First-principles data

DFT-PBEsol predicts that β-Lu<sub>2</sub>Si<sub>2</sub>O<sub>7</sub> (remark: without LO-TO splitting) has a highest-frequency Γ mode without LO–TO splitting of 1080 cm⁻¹.
DFT-r2SCAN predicts that Si4C3Ge (I-42m) (at 7.5 GPa) (remark: without LO-TO splitting) has a highest-frequency Γ mode without LO–TO splitting of 783 cm⁻¹.
DFT-PBEsol gives trigonal Rb<sub>2</sub>LaScS<sub>4</sub> (P-3m1, No. 164) (remark: without LO-TO splitting) a highest-frequency Γ mode without LO–TO splitting of 308 cm⁻¹.
PET-OMat-S (machine-learned potential) predicts that Heusler TiCu<sub>2</sub>Al (uniaxial [110] strain of +3%) (remark: without LO-TO splitting) has a highest-frequency Γ mode without LO–TO splitting of 293 cm⁻¹.